1. Ag2Pd(SO4)2 (P-1, #2), (011) face, top layer Ag, then O: r2SCAN surface energy 0.23 J/m^2
2. CdMoTeO6 (P-421m, #113), antisite Te on the Cd sublattice: HSE06 (4+/2+) transition level above the valence band 1.55 eV, (4+/2+) transition level below the conduction band 2.77 eV
3. LaAuAl (Pnma, #62), (100) face, top layer Au, then Al: r2SCAN surface energy 1.26 J/m^2
4. Mg6TiO8 (Fm-3m), Al on Ti's site: r2SCAN with HSE06 band edges (remark: further charges may be stable) (0/1-) acceptor level above the valence band 1.50 eV, (0/1-) acceptor level below the conduction band 3.96 eV
5. Sc6RuZn5 (Cmmm, #65), (100) face, top layer Sc6RuZn5, then Sc6RuZn5: r2SCAN workfunction 3.77 eV
6. Ba2ScO3F (I4mm, #107), antisite Sc on the Ba sublattice, site 2a at 0 0 0.28: r2SCAN with HSE06 band edges unpaired electron number in the q = +1 state 0.00, unpaired electron number in the q = 0 state 1
7. La2Rh6B (Fm-3m, #225), (110) face, top layer half a layer of Rh, then La2Rh2B: r2SCAN surface energy 1.71 J/m^2
8. Ti8C2N3 (C2/m, #12), (001) face, top layer half a layer of N, then 4 Ti: r2SCAN surface energy 2.52 J/m^2
9. La10Si8O3 (P6/mmm, #191), neutral vacancy on the O sublattice, O-rich: r2SCAN E_form 6.20 eV
10. ordered SnSe0.5S1.5 (P-1, #2): r2SCAN+rVV10 ΔH_f -0.49 eV atom⁻¹
11. DyCoC (P42/mmc, #131), (100) face, top layer Co2C, then Dy2C and, on the other side, top layer Dy2C, then Co2C: r2SCAN average surface energy of the two slab faces 2.18 J/m^2, average tensile surface stress (τ_11 + τ_22)/2 1.1 N/m
12. Ag2HgGeS4 (I-42m), F on S's site: r2SCAN with HSE06 band edges (1+/0) donor level above the valence band 1.22 eV, (1+/0) donor level below the conduction band 0.01 eV
13. Sr2La2MgRuO8 (P-1, #2), (012) face, top layer 1.5 O (out of 4 O), then Sr2La2MgRuO4: r2SCAN workfunction 3.42 eV
14. wurtzite BeTe, (21-30) face, top layer BeTe, then BeTe, from the bulk band edges: r2SCAN ionisation energy 5.28 eV
15. Cd3SiO5 (P4/nmm, #129), (001) face, top layer half a layer of Cd, then O, from the bulk band edges: HSE06 ionisation energy 5.50 eV
16. Na3AsS3 (P213, #198), antisite As on the S sublattice: r2SCAN with HSE06 band edges no-phonon line energy for electron trapping by the defect in charge state 0 1.84 eV, E_rel (e⁻ capture at q = 0) 0.60 eV, mean phonon energy of the q → q − 1 electron-capture transition with q = 0 29 meV, lower-bound Huang-Rhys factor for capture of an electron by the defect with charge 0 20.5, classical barrier for nonradiative electron capture in the 0 charge state 0.63 eV, peak emission energy E_em for electron capture at charge 0 (if radiative) 1.23 eV
17. HgIn4P4S (R3m, #160), small electron polaron: r2SCAN+rVV10 (remark: no self-trapped carrier was found) energy gain upon self-trapping 0.00 eV
18. ordered AlSb0.75As0.25 (P-43m, #215), O at the As position, in the growth that favours it most: r2SCAN+rVV10 with HSE06 band edges (remark: further charges may be stable) ΔH_f (E_F = E_VBM + E_g/2) 3.33 eV
19. BiMgVO5 (P21/c, #14), Mo at the vanadium position: r2SCAN with HSE06 band edges (remark: further charges may be stable) (1+/0) donor level above the valence band 3.19 eV, (1+/0) donor level below the conduction band 1.20 eV
20. ordered CdSnSb0.5P1.5 (C2, #5), (20-1) face, top layer half a layer of P, then Sn, from the bulk band edges: HSE06 ionisation energy 4.98 eV
21. chalcopyrite AgGaTe2, Mg at the Ga position: r2SCAN+rVV10 with HSE06 band edges (0/1-) acceptor level above the valence band 0.03 eV
22. Nb5B6 (Cmmm), B and Nb on each other's sites, charge: 0: r2SCAN (remark: ends as another defect, in which an exchanged atom lies far from the site that it was given) antisite pair formation energy (nearby sites) 8.56 eV
23. FeAl3 (P42/mnm), (111) surface, ending in 2 Al over Fe and, on the other side, ending in Al over 2 Al: r2SCAN average surface energy of the two slab faces 1.84 J/m^2, average tensile surface stress (τ_11 + τ_22)/2 1.4 N/m
24. C-type Sc2O3, Zr at the Sc position complexed with a vacancy on the O sublattice: r2SCAN (remark: at or just beyond a band edge in HSE06) (2-/3-) triple acceptor level above the valence band 5.08 eV